First-principles data

Within r2SCAN+rVV10, the band of the symmetric C-H stretch of CH3 bonded to C (mixed with the antisymmetric C-H stretch of CH2 bonded to C and N; one mode per cell) at the reacting site after the step (O)2Hf(NEtMe)2* + H2O → (O)2Hf(NEtMe)(OH)* + HNEtMe (earlier: Hf(NEtMe)4 binds at O-H and loses NEtMe as HNEtMe, then the grafted group loses NEtMe as HNEtMe to another O-H) on a-SiO2 surface at a coverage of 4.1 OH/nm² (1.5 nm² cell) (remark: such values missed their lab check in r2SCAN+rVV10; one small patch, and a learned potential made the glass; the product may have lower forms) is found to have an ω_harm of 3022 cm^-1 and a band position with Morse anharmonic correction of 2891 cm^-1.